Computed values

Task: estimate the GGA-PBE result for a neutral missing oxygen atom (next to 2 Si) in orthorhombic ordered WGe0.5Si0.5O4 (space group Pmmm) (36-atom supercell).
Answer: density of states within about 0.4 eV of the Fermi level 0.330 states/eV per atom

Task: estimate the GGA-PBEsol result for rhombohedral SnCd5 (space group R32).
Answer: density of states within about 0.4 eV of the Fermi level 0.374 states/eV per atom

Q: What does PBE+D3(BJ) give for Ga substituting for Hg (site 2 of 2) in CuHg3S4 (space group Pmm2) (16.7% Ga) (remark: doubtful: the average over energy may be far from the value at the Fermi level itself, and can even change the other way)?
A: The density of states within about 0.4 eV of the Fermi level is 0.244 states/eV per atom.

Task: estimate the revPBE+D3(BJ) result for Ca3Hg3AsP2 (space group P-6).
Answer: density of states within about 0.4 eV of the Fermi level 0.379 states/eV per atom

Task: estimate the GGA-PBE result for a neutral Cu vacancy (10-fold site) in Ir2AgCu2Al5 (space group Cm) (30-atom cell).
Answer: density of states within about 0.4 eV of the Fermi level 0.376 states/eV per atom

Task: estimate the GGA-PBEsol result for neutral interstitial hydrogen in orthorhombic Zr2CSi (space group Pmc21) (32-atom supercell).
Answer: density of states within about 0.4 eV of the Fermi level 0.318 states/eV per atom

Q: What does GGA-PBEsol give for orthorhombic Sn3WO8 (space group Pmmm)?
A: The density of states within about 0.4 eV of the Fermi level is 0.322 states/eV per atom.

Q: What does GGA-PBE give for InAlNSb (space group P3m1)?
A: The density of states within about 0.4 eV of the Fermi level is 0.224 states/eV per atom.

Q: What does WC give for Cd substituting for Cu (next to 3 Al, 6 Cu and 3 Pt) in PtCu4Al2 (space group R3m) (25% Cd)?
A: The density of states within about 0.4 eV of the Fermi level is 0.363 states/eV per atom.

Task: estimate the GGA-PBE result for arsenic at the silicon position in rhombohedral ordered Ge0.875Si0.125 (space group R3) (1 out of 4).
Answer: density of states within about 0.4 eV of the Fermi level 0.228 states/eV per atom

Task: estimate the GGA-PBE result for monoclinic Al4Pt3 (space group C2/m).
Answer: density of states within about 0.4 eV of the Fermi level 0.365 states/eV per atom

Q: What does PBE+rVV10L give for rhombohedral cobalt metastannate (space group R-3) (remark: doubtful)?
A: The density of states within about 0.4 eV of the Fermi level is 0.374 states/eV per atom and the spin polarisation near the Fermi level is -97.82 %.

Q: What does GGA-PBEsol give for a neutral O vacancy (next to 1 Nb and 2 Ti) in NbWTi2O8 (space group Cmmm) (24-atom cell)?
A: The density of states within about 0.4 eV of the Fermi level is 0.517 states/eV per atom.

Task: estimate the GGA-PBEsol result for a neutral missing antimony atom in trigonal Ga2InSbAs2 (space group P3m1) (24-atom supercell).
Answer: density of states within about 0.4 eV of the Fermi level 0.118 states/eV per atom

Task: estimate the r²SCAN result for cubic molybdenum antimonide (space group Im-3m) (remark: doubtful).
Answer: density of states within about 0.4 eV of the Fermi level 0.703 states/eV per atom

Task: estimate the DFT-LDA result for germanium at the aluminum position (next to 9 Al and 3 Cu) in trigonal Al3Cu (space group P-3m1) (1 out of 27).
Answer: density of states within about 0.4 eV of the Fermi level 0.316 states/eV per atom